Simulation summary

We ran r²SCAN on an O atom (bonded to 2 In and 1 Zn; 3.98 Å from the defect) at an O vacancy holding one H (charge +1; as H on metal; the missing O was bonded to 2 In, 1 Ga and 1 Zn; nearest metals Ga at 2.0 Å, In at 2.0 Å, In at 2.5 Å, Zn at 2.8 Å and Zn at 3.5 Å) in InGaZnO<sub>4</sub> in a low-density amorphous state at 4.75 g/cm³ (remark: such values missed their lab check; a learned potential made the glass) and found that its C_Q(¹⁷O) is 5.08 MHz and its electric field gradient asymmetry parameter is 0.58.

When the (N<sub>S</sub> + Ta<sub>Mo</sub>) complex in 2H-MoS<sub>2</sub> [P6<sub>3</sub>/mmc, No. 194] (2H polytype, at the measured lattice, charge 0, Cs symmetry, local vibrational mode: the 2nd highest of 4) is calculated with r²SCAN, the kinetic energy distribution (KED) fraction for the N atom in the defect is 0.88, the fraction of the mode's kinetic energy on a Mo atom 1.99 Å from the defect's N atom is 0.04, the fraction of the mode's kinetic energy on a Mo atom 2.00 Å from the defect's N atom is 0.03, the kinetic energy fraction of the mode localized on a S atom near the defect is 0.03 and the angle of the mode eigenvector to the crystallographic c axis at the defect's nitrogen atom is 31 deg.